According to PBE+D3(BJ), a free-standing 2D crystal of ReTaS4 (#6) (2 layers thick) (remark: doubtful) has a valence band maximum below the vacuum level of 5.32 eV.
According to r2SCAN, a (11-20) slab of CdSiNSb (#156) (5.9 Å slab) has a valence band maximum below the vacuum level of 5.05 eV.
According to PBEsol, the (010) surface of In2GaP2As (Imm2) (12.3 Å film) has a valence band maximum below the vacuum level of 4.97 eV.
According to PBE, the (111) surface of C (Fd-3m) (18.6 Å film, hydrogen-capped) has a valence band maximum below the vacuum level of 3.44 eV.